{"compound": "fluorosilicate glass (SiOF) with 7% F (modelled as Si36F8O68)", "system": "one He atom, at one cell's bottleneck, in a ring of 12 Si and 12 O atoms, centred 2.53 Å from the nearest atom of the undisturbed glass, closest contact He to O 2.60 Å", "method": "r2SCAN on r2SCAN+rVV10 geometries", "remark": "not checked against measurements; the glass is a bond-switching model", "activation energy for permeation, from the gas phase to the top of the easiest path through the glass [eV]": 0.07, "diffusion energy barrier ΔE_diff (top of the easiest pathway through the glass, with the lowest-energy site as zero) [eV]": 0.07}
{"compound": "TiO₂ (amorphous)", "system": "one H2 molecule, at one supercell's bottleneck, ringed by 4 Ti and 4 O atoms and centred 1.83 Å from the nearest atom of the empty host, with a closest H–O contact of 1.91 Å", "method": "r2SCAN on r2SCAN+rVV10 geometries", "remark": "not checked against measurements; a learned potential made the glass; for the intact gas, which may also react with the glass", "activation energy for permeation, from the gas phase to the top of the easiest path through the glass [eV]": 1.54, "diffusion energy barrier ΔE_diff (top of the easiest pathway through the glass, with the lowest-energy site as zero) [eV]": 1.30}
{"compound": "a-SiC:H with 42 at.% H (modeled as Si₄₀C₄₄H₆₀)", "system": "one triplet O2 molecule", "method": "r2SCAN+rVV10", "remark": "not checked against measurements; the glass is a bond-switching model; the search can miss sites where the gas takes an electron or reacts; in some cells the gas is partly an ion, which semilocal DFT favours, or another electronic state may be lower", "median activation energy of permeability for 5 model cells (peak of the lowest-barrier path across the glass, gas-phase reference) [eV]": 1.50, "ZPVE-corrected permeation energy barrier (top of the easiest percolation path through the glass, free gas taken as zero, median over 5 cells) [eV]": 1.55, "median migration energy Em of 5 model cells (deepest site to the peak of the lowest-barrier path across the glass) [eV]": 1.43, "E_diff incl. ZPE (top of easiest path through the glass vs. lowest site, median of 5 cells) [eV]": 1.43}
{"compound": "hybrid organosilica glass (SiCOH) with CH2 substituted for one in four bridging oxygens (simulation cell Si32C16O48H32)", "system": "one H2O molecule, at the bottleneck of one simulation cell, within a ring of 8 Si, 2 C and 6 O, centered 1.51 Å from the nearest atom of the unperturbed glass, shortest contact H···O 1.78 Å", "method": "PBE0-D3(BJ) on r2SCAN+rVV10 geometries", "remark": "not checked against measurements; the glass is a bond-switching model", "activation energy for permeation, from the gas phase to the top of the easiest path through the glass [eV]": 0.08, "diffusion energy barrier ΔE_diff (top of the easiest pathway through the glass, with the lowest-energy site as zero) [eV]": 0.55}
{"compound": "amorphous SiBCN with 8% H (modelled as Si28B24N54C8H10)", "system": "one CO2 molecule, at one cell's bottleneck, centred 2.43 Å from the nearest atom of the undisturbed glass, closest contact O to H 1.92 Å", "method": "r2SCAN on r2SCAN+rVV10 geometries", "remark": "not checked against measurements; the glass is a bond-switching model; for the intact gas, which may also react with the glass; the gas reacts beyond the saddle", "activation energy for permeation, from the gas phase to the top of the easiest path through the glass [eV]": 0.86, "diffusion energy barrier ΔE_diff (top of the easiest pathway through the glass, with the lowest-energy site as zero) [eV]": 1.14}
{"compound": "borophosphosilicate glass with three B and two P to 14 Si (modelled as Si28B6P4O75)", "system": "one CH4 molecule, at one cell's bottleneck, in a ring of 5 Si, 1 B, 1 P and 7 O atoms, centred 1.93 Å from the nearest atom of the undisturbed glass, closest contact H to O 2.10 Å", "method": "r2SCAN on r2SCAN+rVV10 geometries", "remark": "not checked against measurements; the glass is a bond-switching model", "activation energy for permeation, from the gas phase to the top of the easiest path through the glass [eV]": 1.55, "diffusion energy barrier ΔE_diff (top of the easiest pathway through the glass, with the lowest-energy site as zero) [eV]": 1.50}
{"compound": "amorphous silicon nitride with 20 at.% incorporated H (SiN:H, simulated as Si₄₄N₆₂H₂₆)", "system": "one NO molecule", "method": "PBE0-D3(BJ) on r2SCAN+rVV10 geometries", "remark": "not checked against measurements; the glass is a bond-switching model; the search can miss sites where the gas takes an electron or reacts; for the intact gas, which may also react with the glass; in some cells the gas is partly an ion, which semilocal DFT favours, or the gas reacts beyond the saddle, or some of the gas's spin passes to the glass", "median activation energy of permeability for 5 model cells (peak of the lowest-barrier path across the glass, gas-phase reference) [eV]": 1.98}
{"compound": "amorphous SiOCN containing 11 atomic percent hydrogen (modeled as Si₄₀O₄₀N₁₈C₁₀H₁₄)", "system": "one He atom, at the bottleneck window of one cell, a ring made up of 8 Si, 1 C, 2 N and 5 O, centered 2.13 Å from the nearest atom of the guest-free glass, shortest contact r(He···H) = 2.19 Å", "method": "rev-vdW-DF2 on r2SCAN+rVV10 geometries", "remark": "not checked against measurements; the glass is a bond-switching model", "activation energy for permeation, from the gas phase to the top of the easiest path through the glass [eV]": 0.05, "diffusion energy barrier ΔE_diff (top of the easiest pathway through the glass, with the lowest-energy site as zero) [eV]": 0.12}
{"compound": "Si₄O₅N₂ (amorphous)", "system": "one CO molecule, bottleneck site of one cell, centred 2.05 Å from the nearest atom of the original gas-free glass, encircled by 6 Si, 3 N and 3 O ring atoms, nearest contact oxygen to oxygen at 2.47 Å", "method": "PBE0-D3(BJ) on r2SCAN+rVV10 geometries", "remark": "not checked against measurements; a learned potential made the glass; for the intact gas, which may also react with the glass", "activation energy for permeation, from the gas phase to the top of the easiest path through the glass [eV]": 1.29, "diffusion energy barrier ΔE_diff (top of the easiest pathway through the glass, with the lowest-energy site as zero) [eV]": 1.62}
{"compound": "ZrO₂ (amorphous)", "system": "one N2 molecule", "method": "rev-vdW-DF2 on r2SCAN+rVV10 geometries", "remark": "not checked against measurements; a learned potential made the glass; for the intact gas, which may also react with the glass; in some cells one of the path's saddles is unconfirmed, so the barrier may be too low, or a lower path may be missing", "median activation energy of permeability for 5 model cells (peak of the lowest-barrier path across the glass, gas-phase reference) [eV]": 4.74, "median migration energy Em of 5 model cells (deepest site to the peak of the lowest-barrier path across the glass) [eV]": 3.54}
{"compound": "porous organosilicate glass (SiCOH) with two methyl groups to three Si (modelled as Si27C18O45H54)", "system": "one N2 molecule, at one cell's bottleneck, centred 2.87 Å from the nearest atom of the undisturbed glass, closest contact N to H 2.90 Å", "method": "rev-vdW-DF2 on r2SCAN+rVV10 geometries", "remark": "not checked against measurements; the glass is a bond-switching model; a lower path may be missing; the top is approximate, as no saddle converged", "activation energy for permeation, from the gas phase to the top of the easiest path through the glass [eV]": -0.13, "diffusion energy barrier ΔE_diff (top of the easiest pathway through the glass, with the lowest-energy site as zero) [eV]": 0.05}
{"compound": "ZrSiO₄ (amorphous)", "system": "one He atom, diffusion bottleneck of a single cell, in an Zr3Si4O7 ring, centered 1.59 Å from the closest atom of the guest-free glass, closest contact d(He–O) = 2.08 Å", "method": "PBE0-D3(BJ) on r2SCAN+rVV10 geometries", "remark": "the same calculation in r2SCAN+rVV10 missed its lab check on average over such films; a learned potential made the glass", "activation energy for permeation, from the gas phase to the top of the easiest path through the glass [eV]": 0.85, "diffusion energy barrier ΔE_diff (top of the easiest pathway through the glass, with the lowest-energy site as zero) [eV]": 0.90}